Simulation summary

MoTa2Zr2C5 [Imm2, No. 44], germanium at the carbon position (site 2 of 5), 1/15 substitution by PET-MAD-S 1.6 (machine-learned potential) → substitution energy 2.1 eV